## gaseous Ge(tBu)Cl3, name: (tert-butyl)trichlorogermane
binary-encounter-Bethe (BEB) theory on G0W0 levels//ωB97X-D3(BJ) results
remark: not checked against measurements
energy of the electron-impact ionisation cross-section maximum: 70 eV

## amorphous multicomponent oxide with In, Ga and Zn cations in a mole ratio of 4:1:1, Ga atom (bonded to 5 O; 3.70 Å from the defect) at interstitial H (charge -1; as a hydroxyl; nearest metals In at 2.5 Å, In at 2.5 Å, Zn at 2.5 Å, In at 2.8 Å and In at 3.0 Å)
r2SCAN results
remark: such values missed their lab check; a learned potential made the glass; metals trap two of the electrons, and in HSE06 such forms are almost never as stable as charge +1; includes a lasting rearrangement of the glass; the sign means little, as η is near 1
⁷¹Ga C_Q: -17.5 MHz
EFG asymmetry parameter η: 0.99

## MgZn7Se8 in F-43m, As on Zn's site, an ordered alloy, on the 4b site with 4 Se neighbours at a mean 2.47 Å
r2SCAN results
no. of unpaired electrons for defect charge +2: 1
no. of unpaired electrons for defect charge +1: 0.0
no. of unpaired electrons for defect charge 0: 1
no. of unpaired electrons for defect charge -1: 0.0
As local moment for q = +2 (PAW sphere): 0.07 Bohr magnetons
As local moment for q = 0 (PAW sphere): 0.35 Bohr magnetons

## interstitial H in amorphous In-Si oxide (In:Si = 5:1), mean over samples
HSE06 (relaxed in HSE06) + transition-state theory with r2SCAN prefactors results
remark: a learned potential made the glass; the activation energy is too high, to judge by measurements on In-Ga-Zn oxides
common logarithm of the defect's effective diffusion coefficient in cm² s⁻¹, 100 °C, E_F = E_C, trapping at charge -1 included: -19.3
common logarithm of the defect's effective diffusion coefficient in cm² s⁻¹, 200 °C, E_F = E_C, trapping at charge -1 included: -15.5
common logarithm of the defect's effective diffusion coefficient in cm² s⁻¹, 300 °C, E_F = E_C, trapping at charge -1 included: -13.0
common logarithm of the defect's effective diffusion coefficient in cm² s⁻¹, 400 °C, E_F = E_C, trapping at charge -1 included: -11.3

## wurtzite GaN in P6_3mc, Li incorporated on the Ga sublattice paired with Mn incorporated on the Ga sublattice, charge 0, Cs symmetry, atom: the defect's Li, with 4 N as neighbours
r2SCAN results
largest wavenumber from the one-atom partial Hessian (rest of the lattice frozen): 504 cm^-1
single-atom vibrational frequency along the axis of intermediate stiffness with all other atoms frozen: 482 cm^-1
lowest principal Einstein frequency of the atom with the rest of the lattice held fixed: 381 cm^-1

## aqueous cleavage of the Ga-O bond of [Ga(OH)3-OSi(OH)3]⁻ (a cluster model of a silicate of Ga) by F⁻, 3 additional explicit water molecules, 1 M etchant, pathway in which the metal first binds the incoming group
ωB97M-V/SMD//B3LYP-D4 results
remark: this method missed its lab check; continuum solvation is poor at so high a charge; includes the metal's uptake of water; the metal may hold too few waters; forms with a further bridge, which can be much lower, were left out
E_elec(PC) rel. to isolated reactants: -40.3 kJ/mol

## oxygen vacancy in amorphous In–Zn–O (In:Zn = 1:2), mean value over samples
DD-PBE0 results
remark: a learned potential made the glass; not checked against measurements; some of its traps are shallow in r2SCAN, and may ionise in a larger cell
CTL (+2/0) depth from the CBM, most stable site at each charge: -0.13 eV

## the reaction Hf(NH2)F2* → Hf(NH2)F* + F* on Hf/N-terminated HfN(100)
rev-vdW-DF2 results
remark: this method puts whole depositions too far uphill
reaction energy with each species adsorbed separately: 0.13 eV

## excess Ir atom in non-crystalline In2O3, electron chemical potential at midgap
r2SCAN results
remark: not checked against measurements; a learned potential made the glass; no lower charge was tried; the cell was lower at charge 0, +1, +2 and +3, which isn't counted
thermodynamically stable charge state: -1 e

## the gas-phase ion-pair formation e⁻ + CoCl2(thf) → CoCl2⁻ + THF⁺ + e⁻, thf: tetrahydrofuran
B2GP-PLYP-D3(BJ)//ωB97X-D3(BJ) results
remark: not checked against measurements; spin-contaminated
thermodynamic threshold energy at 0 K: 7.71 eV

## rutile GeO2 in P4_2/mnm, Fe incorporated on the Ge sublattice
r2SCAN results
QTAIM charge of the Fe atom with the defect in the +1 charge state: 2.02 e
QTAIM charge of the Fe atom with the defect in the 0 charge state: 1.87 e
QTAIM charge of the Fe atom with the defect in the -1 charge state: 1.94 e

## amorphous In-Ga-Zn oxide (In:Ga:Zn = 3:1:1), O atom (bonded to 3 In and 1 Zn; 3.45 Å from the defect) at an O vacancy (charge +2; the missing O was bonded to 3 In; nearest metals In at 2.4 Å, In at 2.5 Å, In at 3.0 Å, Zn at 3.1 Å and In at 3.2 Å)
LAK on r2SCAN geometries results
remark: such values missed their lab check; a learned potential made the glass
¹⁷O quadrupole coupling constant (C_Q): -2.01 MHz